[RPBE on r2SCAN geometries] surface obtained by adding 6.7 Cl atoms per nm² to bare Al(110), recoil ejection of Al from the surface, outward normal kick, Al site with 7 Al-Al and 2 Al-Cl bonds to the surface, 2.08 Å down from the uppermost atom, 0.90 nm² surface cell at 0 K (remark: the same calculation in r2SCAN missed its lab check on differences between elements' cohesive energies): frozen-atom removal energy (to take neutral Al far away with every atom frozen) = 3.59 eV
[r2SCAN meta-GGA] initially bare monoclinic HfO2(-111), then modified (added HCl: 0.8 per nm²), recoil ejection of Cl from the surface, kick along the outward normal to the Cl atom, which has 3 Cl-Hf bonds to the surface and is outermost, 1.31 nm² cell at 0 K (remark: not checked against measurements): frozen-atom removal energy (to take neutral Cl far away with every atom frozen) = 5.50 eV